Computed values

RuFeP<sub>2</sub> (#11), biaxially strained by -0.5% in the (001) plane by r²SCAN → mean density of states in a window of roughly ±0.2 eV centred on E<sub>F</sub> 0.291 states/eV per atom, spin polarization around the Fermi energy -18.16 %, maximum local spin moment 0.577 Bohr magnetons
W2SnS6 (P3m1), -3% biaxial strain in the (0001) plane, other dimensions held by rev-vdW-DF2 → mean density of states in a window of roughly ±0.2 eV centred on E<sub>F</sub> 0.175 states/eV per atom, strain energy E<sub>s</sub> 27.14 meV per atom, avg. in-plane stress (+ = tension) -7.590 GPa
In2Ga2AsSb3 (R-3m), -2.25% uniaxial strain along [0001] by GGA-PBEsol (remark: doubtful) → mean density of states in a window of roughly ±0.2 eV centred on E<sub>F</sub> 0.585 states/eV per atom
AsSb (#11) by r2SCAN+D3(BJ) → mean density of states in a window of roughly ±0.2 eV centred on E<sub>F</sub> 0.158 states/eV per atom, average v<sub>F</sub> 5.759 10⁵ m/s, total-energy difference E − E_C2/m 76.08 meV per atom
Y<sub>2</sub>TaNb<sub>3</sub>Ge<sub>4</sub> (#21) by GGA-PBEsol → mean density of states in a window of roughly ±0.2 eV centred on E<sub>F</sub> 0.319 states/eV per atom
Hf<sub>2</sub>TaW<sub>6</sub> (#12) by GGA-PBEsol → mean density of states in a window of roughly ±0.2 eV centred on E<sub>F</sub> 0.735 states/eV per atom, Voigt–Reuss–Hill shear modulus 86.48 GPa, modulus of elasticity (Hill average) 232.1 GPa, ν (Hill average) 0.342, polycrystalline longitudinal elastic wave velocity v<sub>l</sub> 4.454 km/s, transverse elastic wave velocity in the polycrystal 2.184 km/s
MgInSnSb (#99), uniaxially strained by +1.5% along [001] by r²SCAN (remark: doubtful) → mean density of states in a window of roughly ±0.2 eV centred on E<sub>F</sub> 0.360 states/eV per atom, average v<sub>F</sub> 9.980 10⁵ m/s
Zr<sub>5</sub>Ni<sub>4</sub>Al (#83) by LDA (VWN) → mean density of states in a window of roughly ±0.2 eV centred on E<sub>F</sub> 0.720 states/eV per atom
Ca2CuGe2 (C2/m) by optPBE-vdW → mean density of states in a window of roughly ±0.2 eV centred on E<sub>F</sub> 0.329 states/eV per atom
SrCu (#166), (0001)-plane biaxial strain: +1.5%, cell clamped out of plane by SCAN+rVV10 → mean density of states in a window of roughly ±0.2 eV centred on E<sub>F</sub> 0.552 states/eV per atom, average v<sub>F</sub> 5.363 10⁵ m/s
CsRb<sub>3</sub>Pb<sub>2</sub>Sb<sub>4</sub> (#38) by TASK (remark: doubtful) → mean density of states in a window of roughly ±0.2 eV centred on E<sub>F</sub> 0.775 states/eV per atom
In<sub>2</sub>B<sub>3</sub>NSb<sub>4</sub> (#160) by GGA-PBEsol → mean density of states in a window of roughly ±0.2 eV centred on E<sub>F</sub> 0.277 states/eV per atom
CoNiSi<sub>2</sub> (#26), biaxially strained by -0.5% in the (001) plane by r²SCAN → mean density of states in a window of roughly ±0.2 eV centred on E<sub>F</sub> 0.311 states/eV per atom, strain energy E<sub>s</sub> 0.562 meV per atom, avg. in-plane stress (+ = tension) -1.571 GPa
MgMn2Rh3 (P4/mmm) by LDA → mean density of states in a window of roughly ±0.2 eV centred on E<sub>F</sub> 0.875 states/eV per atom, spin polarization around the Fermi energy 71.19 %, maximum local spin moment 3.169 Bohr magnetons
Hf<sub>2</sub>Ir<sub>3</sub>Ni<sub>3</sub> (#47), biaxially strained by +0.75% in the (010) plane by LDA → mean density of states in a window of roughly ±0.2 eV centred on E<sub>F</sub> 0.886 states/eV per atom
RuNiCu (#44), at p = 5 GPa by rev-vdW-DF2 → mean density of states in a window of roughly ±0.2 eV centred on E<sub>F</sub> 1.501 states/eV per atom, average v<sub>F</sub> 2.059 10⁵ m/s
Nb<sub>4</sub>Ga<sub>3</sub> (#191) by mBEEF → mean density of states in a window of roughly ±0.2 eV centred on E<sub>F</sub> 0.769 states/eV per atom
Nb<sub>3</sub>Co<sub>3</sub>Cu<sub>4</sub> (#156) by optPBE-vdW → mean density of states in a window of roughly ±0.2 eV centred on E<sub>F</sub> 0.903 states/eV per atom, spin polarization around the Fermi energy -40.47 %, maximum local spin moment 1.610 Bohr magnetons
Mn<sub>6</sub>CoNi (#187) by rev-vdW-DF2 → mean density of states in a window of roughly ±0.2 eV centred on E<sub>F</sub> 1.285 states/eV per atom, spin polarization around the Fermi energy 1.07 %, maximum local spin moment 0.085 Bohr magnetons
La2Ni4ZnGa3 (P-4m2), -1.2% uniaxial strain along [110] by SCAN+rVV10 → mean density of states in a window of roughly ±0.2 eV centred on E<sub>F</sub> 0.778 states/eV per atom
Ta<sub>5</sub>W<sub>4</sub>Mo (#123), uniaxially strained by +1.5% along [110] by HSE06 → mean density of states in a window of roughly ±0.2 eV centred on E<sub>F</sub> 0.611 states/eV per atom, strain energy E<sub>s</sub> 2.365 meV per atom, stress along the uniaxial loading direction (positive for tension) 2.670 GPa
Ta2C (I4/mcm), on the lattice of Mn2C by r²SCAN → mean density of states in a window of roughly ±0.2 eV centred on E<sub>F</sub> 0.293 states/eV per atom
Ta6PtAl2 (P-62m) by LAK → mean density of states in a window of roughly ±0.2 eV centred on E<sub>F</sub> 0.433 states/eV per atom
Pt<sub>2</sub>Al<sub>3</sub> (#164), +1.5% shear, axes [0001] and [1-100] by LAK → mean density of states in a window of roughly ±0.2 eV centred on E<sub>F</sub> 0.162 states/eV per atom
NbPd<sub>2</sub> (#71), biaxially strained by +2.4% in the (001) plane by rMS-RPBEl → mean density of states in a window of roughly ±0.2 eV centred on E<sub>F</sub> 0.648 states/eV per atom, average v<sub>F</sub> 5.164 10⁵ m/s
V<sub>3</sub>Te<sub>2</sub>Se<sub>4</sub> (#8), uniaxially strained by -2% along [010] by rev-vdW-DF2 → mean density of states in a window of roughly ±0.2 eV centred on E<sub>F</sub> 0.549 states/eV per atom, strain energy E<sub>s</sub> 2.338 meV per atom, stress along the uniaxial loading direction (positive for tension) -1.863 GPa
TiCrPd4 (C2/m) by HLE17 (remark: not the ground state; doubtful) → mean density of states in a window of roughly ±0.2 eV centred on E<sub>F</sub> 0.563 states/eV per atom, spin polarization around the Fermi energy -37.97 %, maximum local spin moment 3.963 Bohr magnetons
As3Te2S2 (C2/m) by r²SCAN → mean density of states in a window of roughly ±0.2 eV centred on E<sub>F</sub> 0.382 states/eV per atom
CuHgF<sub>5</sub> (#12) by optB86b-vdW → mean density of states in a window of roughly ±0.2 eV centred on E<sub>F</sub> 0.262 states/eV per atom, spin polarization around the Fermi energy 27.79 %, maximum local spin moment 0.596 Bohr magnetons
HfN (#189), (0001)-plane biaxial strain: +3%, cell clamped out of plane by r²SCAN (remark: doubtful: the average over energy may be far from the value at the Fermi level itself, and can even change the other way) → mean density of states in a window of roughly ±0.2 eV centred on E<sub>F</sub> 0.618 states/eV per atom
Hg<sub>4</sub>MnSe<sub>4</sub>Te (#82) by GGA-PBEsol → mean density of states in a window of roughly ±0.2 eV centred on E<sub>F</sub> 0.058 states/eV per atom, spin polarization around the Fermi energy 66.69 %, maximum local spin moment 4.117 Bohr magnetons, MCA energy (positive for easy-axis anisotropy) -0.004 meV per atom, magnetocrystalline anisotropy energy density (positive for an easy axis) -0.022 MJ/m³, orbital magnetic moment μ<sub>L</sub> of the most magnetic species 0.013 Bohr magnetons
Cs2NaSmCl6 (Fm-3m) by SCAN+rVV10 → mean density of states in a window of roughly ±0.2 eV centred on E<sub>F</sub> 0.899 states/eV per atom, spin polarization around the Fermi energy 100 %, maximum local spin moment 5.066 Bohr magnetons